DFT-r2SCAN predicts that Pr₃Cu₄Sn₄ (space group Immm, No. 71) has a volume of 22.2 Å³ per atom. r2SCAN+rVV10 predicts that a neutral missing boron atom in Sb(BF₄)F₄ (space group Cmcm, No. 63) (boron-rich environment) has a formation energy of 12.37 eV. DFT-r2SCAN gives the (110) surface plane of ZnHfN₂ (space group Pna2₁, No. 33) a surface energy of 1.68 J/m². DFT-r2SCAN predicts that the (102) surface plane of Y₁₆Al₁₅SiO₄₈ (space group P1̄, No. 2) has a surface energy of 1.50 J/m².